Computed values

* L12 GeNi₃ in Pm3̄m, Re dopant on a Ni site (ReNi), 1 of 24 replaced: r²SCAN density of states within about 0.4 eV of the Fermi energy 0.731 states/eV per atom
* Co₂Fe₁₃Pt in P4/mmm, Ni dopant on a Fe site (NiFe) (site 4 of 4), 7.69% Ni doping: optPBE-vdW density of states within about 0.4 eV of the Fermi energy 0.841 states/eV per atom, spin polarization around the Fermi energy -38.83 %, net spin magnetization integrated over the cell 35.77 μ_B, maximum spin magnetic moment on a single atom 2.663 μ_B